DFT results

PBEsol on r2SCAN+rVV10 geometries predicts that a free-standing Hf0.5Zr0.5O2 slab (parent phase: monoclinic P21/c, orientation: (-101), cation layers: 8) (Hf and Zr on alternating planes, each surface covered with 5 H2O per 35 Å² cell) (remark: the same calculation in r2SCAN+rVV10 missed its lab check) has a surface energy (mean of both faces, relative to the crystal and free H2O at 0 K) of -1.0 J/m2 and an energy change from the bare film (per H2O taken up, negative if favorable) of -1.032 eV.
LDA on r2SCAN+rVV10 geometries gives a nonpolar o-phase (Pbcn) ZrO2 (101) film with 8 layers of metal ions and vacuum on both sides (planes indexed using lattice constants 5.0, 5.6, 5.2 Å, after adsorption of 2 H2O on each face of the 41 Å² cell) (remark: the same calculation in r2SCAN+rVV10 missed its lab check; the Pbcn crystal isn't quite a minimum; it may have no barrier to the lower form; only metastable) a surface energy (mean of both faces, relative to the crystal and free H2O at 0 K) of 0.1 J/m2.
r2SCAN on r2SCAN+rVV10 geometries gives a free-standing HfO2 slab (parent phase: polar orthorhombic Pca21, orientation: (100), cation layers: 6) (polar along c, each face carrying 3 H2O per 25 Å² surface cell) (remark: the same calculation in r2SCAN+rVV10 missed its lab check) a surface energy (mean of both faces, relative to the crystal and free H2O at 0 K) of -0.5 J/m2 and an energy change from the bare film (per H2O taken up, negative if favorable) of -1.178 eV.